Computed values

r2SCAN run on WHf [Fd-3m] (remark: without LO-TO splitting) finished: highest optical phonon frequency at Γ = 165 cm^-1
PET-OMat-S+D3(BJ) (machine-learned potential) run on GaInSc5N7 [R3m] (remark: without LO-TO splitting) finished: highest optical phonon frequency at Γ = 652 cm^-1